compound; symmetry; case; theory; result
Mo2NbS8W; Pmm2; substitutional As on the S site (next to 1 Mo and 2 Nb), 1 in every 16 substituted; r2SCAN+rVV10; DOS near E_F (about ±0.4 eV) 0.294 states/eV per atom
ordered InTe0.125Se0.125S0.75; Cm; neutral In vacancy (site 3 of 6), 32 atoms/cell; r2SCAN; "calculated width of the largest electronic gap close to E_F 0.840 eV; calculated highest occupied to lowest unoccupied eigenvalue gap 0.000 eV"
ordered ScGe2In0.5Ga0.5Te5; P3m1; -; PBEsol; DOS near E_F (about ±0.4 eV) 0.331 states/eV per atom
Li4O6SbV; C2; neutral O self-interstitial, 36 atoms/cell; PBE; largest host-atom relaxation distance 0.930 Å